{"formula": "Fe9O10", "sg": "P-1", "case": "element: Fe", "xc": "r2SCAN", "span of ⁵⁷Fe chemical isomer shifts among the iron sites [mm/s]": 0.32, "ΔEQ(⁵⁷Fe) [mm/s]": 1.84}
{"formula": "ZnMn4Fe2O7", "sg": "C2/m", "case": "element: Fe", "xc": "r2SCAN", "span of ⁵⁷Fe chemical isomer shifts among the iron sites [mm/s]": 0.00, "ΔEQ(⁵⁷Fe) [mm/s]": 2.46}
{"formula": "Na3Li5Fe4O12", "sg": "C2", "case": "element: Fe", "xc": "r2SCAN", "span of ⁵⁷Fe chemical isomer shifts among the iron sites [mm/s]": 0.63, "ΔEQ(⁵⁷Fe) [mm/s]": 0.57}
{"formula": "alpha-sodium ferrite", "sg": "R-3m", "case": "element: Fe", "xc": "r2SCAN", "span of ⁵⁷Fe chemical isomer shifts among the iron sites [mm/s]": 0.00, "ΔEQ(⁵⁷Fe) [mm/s]": 0.34}
{"formula": "MgFeSiO4", "sg": "Imma", "case": "element: Fe", "xc": "r2SCAN", "span of ⁵⁷Fe chemical isomer shifts among the iron sites [mm/s]": 0.00, "ΔEQ(⁵⁷Fe) [mm/s]": 2.55}
{"formula": "Co3FeO4", "sg": "I222", "case": "element: Fe", "xc": "r2SCAN", "span of ⁵⁷Fe chemical isomer shifts among the iron sites [mm/s]": 0.00, "ΔEQ(⁵⁷Fe) [mm/s]": 2.53}